First-principles data

r²SCAN gives Fe on Ti's site in rutile TiO2 (space group P42/mnm) (net spin 5 μB at charge -1 and 4 μB at charge -2) (remark: depends on the cell's size) a configuration-coordinate difference ΔQ between the q = -1 and q = -2 equilibrium geometries of 1.22 amu^½ Å and a maximum atomic displacement between charge states -1 and -2 of 0.07 angstrom.
CCSD(T)//ωB97X-D3(BJ) predicts that the protolytic elimination of HCl from GeCl<sub>4</sub> + H<sub>2</sub>O<sub>2</sub> to form GeCl<sub>3</sub>OOH in the gas phase (remark: the same calculation in ωB97M-V missed its lab check on activation energies; its basis overbinds saddles with such heavy atoms, so the barrier is probably too low) has an activation enthalpy at 298 K relative to the separated reactants on the singlet surface of 100.1 kJ mol⁻¹.
r²SCAN gives cubic Pd (space group Fm-3m, no. 225) (in tension along [111], other stresses relaxed) (remark: this method missed its lab check; a lower, probably false magnetic state was set aside; in r2SCAN an instability sets in before the peak) an ideal tensile strength σ<sub>ideal</sub> at the first Cauchy stress maximum of 22.7 GPa and an ideal strength normalized by Young's modulus of 0.141.
PBEsol predicts that intergranular diffusion of Si along the Σ5 (001) twist grain boundary of fcc Ir (remark: the same calculation in r2SCAN missed its lab check; may depend on the cell's width) has an activation energy in the easiest direction minus the bulk value of -1.31 eV and a lowest grain-boundary diffusion activation energy relative to bulk, including the segregation energy of -2.07 eV.
r²SCAN predicts that an In atom (bonded to 4 O; to 5 O without the defect; 2.63 Å from the defect) at interstitial H (charge -1; as a hydroxyl; nearest metals Ga at 2.4 Å, Zn at 2.5 Å, In at 2.6 Å, Zn at 2.8 Å and Zn at 2.8 Å) in amorphous InGaZnO_x (In/Ga/Zn molar ratio 1/3/2) (remark: not checked against measurements; a learned potential made the glass; metals trap two of the electrons, and in HSE06 such forms are almost never as stable as charge +1; without the cell's charged background, about 0.2 eV higher per unit of positive charge; with the core hole its sign may differ) has an initial-state In 1s core-level binding energy shift relative to the In average in the defect-free film of 0.61 eV and a change in the atom's initial-state In 1s binding energy on introducing the defect of 0.56 eV.
rev-vdW-DF2 predicts that MoBr<sub>4</sub> adsorbed on the silicon-terminated (112) face of tetragonal MoSi<sub>2</sub> already covered with 5.6 iodine atoms per square nanometer (1.24 nm² cell) (remark: the surface itself rearranges; the layer rearranges into a higher form than its reference, and a lower one may exist; the search may have missed a lower arrangement of the layer) has a shortest interfacial Mo–Si bond, adsorbate Mo to surface Si of 2.44 angstrom, a shortest Mo(adsorbate)–Mo(surface) bond length of 3.31 angstrom, a shortest interfacial Br–Si bond, adsorbate Br to surface Si of 2.46 angstrom and a max. Mo-Br bond length (adsorbate) of 2.65 angstrom.
r²SCAN gives Be<sub>Ga</sub> in zinc-blende GaP (space group F-43m, no. 216) (in its lowest form at each charge) (remark: not checked against measurements) a V<sub>rel</sub> (q = -1, E<sub>F</sub> = VBM) of -11.3 Å³, a relaxation volume in charge state -1 with the Fermi level at the conduction band minimum of -8.2 Å³, a strain derivative of the defect formation energy, dE_f/dε, for biaxial tension in the (001) plane, q = -1, E<sub>F</sub> at the VBM of 71 meV/% and a slope of defect formation energy vs. tensile strain, uniaxial stress along [110], charge -1, Fermi level at the valence band edge of 35 meV/%.
rev-vdW-DF2 predicts that the step Al(CH<sub>3</sub>CH(CH<sub>2</sub>)CH<sub>3</sub>)3* ⟶ Al(CH<sub>3</sub>CH(CH<sub>2</sub>)CH<sub>3</sub>)2* + CH<sub>3</sub>CH(CH<sub>2</sub>)CH<sub>3</sub>* over Al/Ni-terminated NiAl(110) bearing 6.1 × 10¹⁴ Cl atoms cm⁻² (1.64 nm² cell) (remark: this method missed its lab check on clean surfaces' barriers; the layer rearranges into a higher form than its reference, and a lower one may exist; an adsorbed state may be short-lived; it may split as it lands; the saddle has no imaginary mode on a rigid slab; the search may have missed a lower arrangement of the layer; the saddle is mainly another motion than the bond's breaking) has an energy barrier for the surface reaction from the adsorbed initial state of 0.31 eV.
r²SCAN predicts that Os<sub>N</sub> in tetragonal Mo<sub>2</sub>N (molybdenum nitride) (space group I4<sub>1</sub>/amd, no. 141) (remark: not checked against measurements; the host's order may not be its lowest; the perfect host can distort, which makes this less sure; the ideal crystal is unstable in this method) has a heat of solution of osmium (references: bulk Os, N<sub>2</sub>) of 6.89 eV.
PBEsol gives the band of the wag of NH2 bonded to Hf and Si (mixed with the rock of NH2 bonded to Si; Si-N stretch of NH2 bonded to Si; the lower in wavenumber of 2 such; one mode per cell) at the reacting site after the step N-H* + HfCl4 → N-HfCl3* + HCl on NH<sub>2</sub>-terminated α-cristobalite SiO<sub>2</sub>(101) (4.9 NH<sub>2</sub>/nm²) (1.6 nm² cell) (remark: such values missed their lab check in r2SCAN+rVV10; one of several forms of this termination; the product may have lower forms) a vibrational frequency in the harmonic approximation of 870 cm-1.
HSE06 on r2SCAN geometries gives an O atom (bonded to 1 Ga and 3 Zn; to 1 Ga and 2 Zn without the defect; 3.01 Å from the defect) at interstitial H (charge -1; as a hydroxyl; nearest metals Zn at 2.4 Å, Zn at 2.4 Å, Zn at 2.7 Å, Zn at 2.9 Å and Ga at 3.3 Å) in non-crystalline Ga-Zn oxide of metal composition Ga:Zn = 1:2 (remark: such values missed their lab check; a learned potential made the glass; metals trap two of the electrons, and in HSE06 such forms are almost never as stable as charge +1; includes a lasting rearrangement of the glass) a ¹⁷O quadrupole coupling constant (C_Q) of 3.34 MHz.
r2SCAN+rVV10 gives a cluster of 6 Mn atoms on Ru(0001) precovered with 0.25 ML of O at hcp sites in a (2×2) pattern (lowest flat-lying form) (remark: the slab's magnetism may be an artefact) a r<sub>min</sub>(Mn-Mn) within the cluster of 2.62 angstrom, a shortest adsorbate–O(surface) distance of 1.95 angstrom, a net Bader charge of the cluster of 3.00 e, a net Hirshfeld spin moment of the cluster of 9.9 μ_B and a cluster–support adhesion energy, E<sub>adh</sub> (gas-phase cluster fixed in the adsorbed geometry as reference, positive for binding) of 14.33 eV.
PBEsol predicts that the band of the antisymmetric Mo-O stretch of O bonded to Mo (one mode per cell) at the reacting site after the step O-H* + MoO2Cl2 → O-MoO2Cl* + HCl on Si0.5Ge0.5(100), with OH on each dimer's Si and H on its Ge, on alternate sides of the row (1.2 nm² cell) (remark: not checked against measurements; one random arrangement of the alloy; the product may have lower forms; rough, from few k-points) has an IR intensity per cell summed over both in-plane directions of 270 km/mol.
r2SCAN+rVV10 gives As-doped wurtzite Al<sub>0.67</sub>Sc<sub>0.33</sub>N (8.33% anion substitution) (stress-free, one quasi-random Al32Sc16N44As4 cell) (remark: this method missed its lab check) an in-plane optical dielectric constant (perpendicular to c) of 5.57 and an ε∞ (E ∥ c) of 6.04.
optB86b-vdW on r2SCAN geometries predicts that Hf on Ti's site in TiSi (space group Pnma) (rich limits set by the pure elements or spontaneous vacancies, ignoring other compounds) (remark: not checked against measurements) has a solution energy of Hf under Ti-rich conditions, relative to bulk Hf of 0.10 eV and a solution energy of Hf under Si-rich conditions, relative to bulk Hf of -1.45 eV.
r2SCAN+rVV10 with HSE06 band edges predicts that Ir<sub>Al</sub> in cubic AlSb (aluminum antimonide) (space group F-43m, no. 216) (remark: such peaks were too low in GaN) has a peak photon energy emitted if hole capture by the -1 charge state is radiative of 0.92 eV.
LAK on r2SCAN geometries gives 2H-CdSe (P6₃mc) with Al substituting for 1.39% of the Cd, 2.4×10²⁰ cm⁻³ (periodic array of neutral dopants, at the undoped r2SCAN+rVV10 lattice, no spin-orbit coupling) (remark: not checked against measurements) a change in VBM energy due to doping, with the host atom cores as reference of -0.026 eV, a Bloch character retained by the valence band edge of 97 %, a percentage contribution of aluminum to the valence band maximum (VBM) of 0.0 %, a doping-induced conduction band edge shift (aligned at the host cores) of -0.033 eV, a retained spectral weight at the conduction band minimum (CBM) of 99 % and a CBM weight on Al of 0.7 %.
PBEsol predicts that C diffusion along the Σ5 (210)[001] symmetric tilt grain boundary in bcc Mo (remark: the same calculation in r2SCAN missed its lab check) has an E<sub>segr</sub> vs the solute in its ground-state site in bulk Mo (<0 = bound) of -2.34 eV.
HSE06 predicts that Se on O's site in beta-Ga2O3 (space group C2/m) (on the O site with 3 Ga neighbours at a mean 1.91 Å, net spin 0 μB at charge +2 and 1 μB at charge +1) (remark: a lower electronic state was found; one charge is never the lowest (negative U); one vibration describes it poorly; from an extrapolated curve; such barriers missed their lab check, and real ones can be far lower) has an E<sub>b</sub>,n (classical, CC diagram, q = +2 before capture) of 0.00 eV and a ΔE<sub>b</sub> for e⁻ capture (Marcus), initial charge state +2 of 0.00 eV.
r2SCAN+rVV10 on r2SCAN geometries gives an interstitial W atom in a-SiC:H with 42% H (mean over cells' lowest sites) (remark: not checked against measurements; the glass is a bond-switching model; an electronic state is unsure) a (+/0) CTL above the VBM of 0.56 eV.
DD-PBE0 on r2SCAN+rVV10 geometries gives a periodic (111) heterostructure of alternating CaTiO<sub>3</sub> and CaHfO<sub>3</sub> perovskite layers (2 and 2 cation planes in turn, stress-free, space group Pc) (remark: not checked against measurements) a theoretical bandgap of 4.68 eV.
HSE06 gives Cd on In's site in bixbyite In2O3 (space group Ia-3) (on the In site with 6 O neighbours at a mean 2.19 Å, net spin 2 μB at charge +1 and 1 μB at charge 0) (remark: the same atoms are lower as another defect; from an extrapolated curve; such barriers missed their lab check, and real ones can be far lower) an E<sub>b</sub>,n (classical, CC diagram, q = +1 before capture) of 0.72 eV.
transition-state theory on r2SCAN+rVV10 gives a single H adatom on the Au(100) surface (remark: this method missed its lab check on barriers) a Γ<sub>hop</sub> per path in the easiest direction at 25 °C of 2.5e+09 s⁻¹, a Γ<sub>hop</sub> per path in the easiest direction at 100 °C of 1.5e+10 s⁻¹, a Γ<sub>hop</sub> per path in the easiest direction at 250 °C of 1.2e+11 s⁻¹ and a Γ<sub>hop</sub> per path in the easiest direction at 400 °C of 3.8e+11 s⁻¹.
HSE06 on r2SCAN geometries gives an O atom (bonded to 1 In and 2 Ga; 2.46 Å from the defect) at an O vacancy holding one H (charge -1; as H on metal; the missing O was bonded to 1 In and 2 Ga; nearest metals In at 1.8 Å, Ga at 1.8 Å, Ga at 2.4 Å, Ga at 3.2 Å and Ga at 3.3 Å) in amorphous InGaZnO_x (In/Ga/Zn molar ratio 1/4/1) (remark: such values missed their lab check; a learned potential made the glass; metals trap two of the electrons, and in HSE06 such forms are almost never as stable as charge +1) a ¹⁷O quadrupole coupling constant (C_Q) of 4.54 MHz.
LAK on r2SCAN geometries gives β-Ga<sub>2</sub>O<sub>3</sub> (space group C2/m) doped with 1.6×10²¹ cm⁻³ V (4.17% substitution on the Ga sublattice) (periodic array of neutral dopants, site beside 6 O, at the undoped r2SCAN lattice, site symmetry m, no spin-orbit coupling) (remark: not checked against measurements; other states lie between the host-like edges) a theoretical eigenvalue gap between occupied and empty bands of the doped system on the k-mesh used of 1.088 eV.
transition-state theory on RPBE with PBEsol's prefactor predicts that a single W adatom on two layers of pseudomorphic Ir on Rh(111) (remark: not checked against measurements; the added element's arrangement is assumed) has a Γ<sub>hop</sub> per path in the easiest direction at 25 °C of 51 s⁻¹, a Γ<sub>hop</sub> per path in the easiest direction at 100 °C of 7400 s⁻¹, a Γ<sub>hop</sub> per path in the easiest direction at 250 °C of 2.2e+06 s⁻¹ and a Γ<sub>hop</sub> per path in the easiest direction at 400 °C of 5e+07 s⁻¹.
optB88-vdW on rev-vdW-DF2 geometries predicts that an ordered monolayer of the phosphonic acid C6H2F5O3P (R-PO(OH)2 → RPO3H* + H*, R = pentafluorophenyl, H* on a surface anion) on clean monoclinic ZrO<sub>2</sub>(-111) (3.38 molecules per nm², 3 per cell) (remark: this kind of calculation missed its lab check; such changes were mostly too negative; protons moved, so the layer isn't quite the equation's product) has a vacuum level shift ΔE<sub>vac</sub> on coating, excluding band bending of 0.37 eV.
HSE06 ΔSCF on r2SCAN+rVV10 geometries gives an N atom (bonded to 2 C and Sn) of intact adsorbed Sn(NMe2)4 on pristine MgO(100) (coverage 0.71 per nm²) (remark: not checked against measurements) a N 1s core-level shift relative to N bonded to 2 C and Sn in gas-phase Sn(NMe2)4 of -1.26 eV.
PBEsol ΔSCF on r2SCAN+rVV10 geometries predicts that a Cl atom (in CH3AlCl; bonded to Al, and to Ga of the surface) of reacted AlMe2Cl (split into CH3AlCl (on Ga and N) and CH3 (on Ga)) on pristine GaN(10-10) (coverage 1.01 per nm²) (remark: not checked against measurements; other products may be lower) has a core-level Cl 2p3/2 binding-energy shift relative to Cl bonded to Al in gaseous AlMe2Cl of -0.90 eV.
r2SCAN on HSE06 geometries predicts that the (P<sub>Ge</sub>–Y<sub>Ge</sub>) defect complex in quartz-type GeO<sub>2</sub> (charge +1, spin 1/2, about C1 symmetry) (remark: a lower, rearranged state exists) has a total spin population on the Ge atoms of -0.01 electrons, a total spin population on the O atoms of 1.02 electrons, a total spin population on the P atoms of 0.00 electrons and a total spin population on the Y atoms of -0.01 electrons.
r2SCAN+rVV10//rev-vdW-DF2 predicts that TiI4* dissociation to TiI3* + I* on the Ti5Si3(0001) surface exposing both Si and Ti (remark: the same calculation in rev-vdW-DF2 missed its lab check; run without spin, with rev-vdW-DF2's change with spin added; the program warned about an electronic state; it probably has a faster way to split; no saddle, as the path falls straight to the products; further bonds break past the saddle; the top lies below the separated reactants or products) has an energy of the highest point on the proposed path relative to the adsorbed reactant of -0.11 eV and a barrier along the proposed path, relative to the gas-phase reactant of -3.86 eV.
r2SCAN ΔSCF on r2SCAN+rVV10 geometries gives an O atom (bonded to C and Si, and to Si of the surface) of intact adsorbed Si(OEt)4 on bare Pnma-NiSi(010) (shortest cell edge along b) (coverage 0.44 per nm²) (remark: not checked against measurements; the thin slab distorts; the surface is metastable, as it has a lower form) a core-level O 1s binding-energy shift (relative to O bonded to C and Si in gaseous Si(OEt)4, after adding the adsorbate-free surface's work function) of 1.18 eV, an initial-state part of the O 1s shift (relative to O bonded to C and Si in gaseous Si(OEt)4, after adding the adsorbate-free surface's work function) of 3.65 eV and a final-state (screening) part of the O 1s shift (relative to O bonded to C and Si in gaseous Si(OEt)4, after adding the adsorbate-free surface's work function) of -2.47 eV.